Calculated properties

Ge_2O≡Ge dangling bond near the Ge(001)/GeO2 interface, 0.9 Å into the Ge from interface 1, total charge 0, reaction: among the atoms of Ge-Cl + H2O, a step that breaks Ge-Cl and O-H and forms Ge-O, Ge-Cl, Ge-O and O-H; HSE06 (remark: one path at one site in one model; may include a change elsewhere in the stack; not checked against measurements); E(initial) w.r.t. isolated passivated site (q = 0) + gas-phase H2O -0.05 eV; product-state energy referenced to the isolated neutral passivated defect and gaseous H2O -0.16 eV
aqueous [Cu(C6H6NO6)(H2O)2]⁻, octahedral, doublet, ligand bound by 1 amine N and 3 carboxyl O; ligand, in any protonation state: nitrilotriacetate; B3LYP-D4/C-PCM with 12 explicit outer waters; dav(Cu–O_carboxyl) 2.163 Å; average bond distance between Cu and the amine N of the ligand 2.050 Å; d_avg(Cu–OH₂) 2.204 Å; number of hydrogen bonds accepted from the solute by outer-shell water molecules 4; number of H-bonds accepted by the solute from the outer waters 9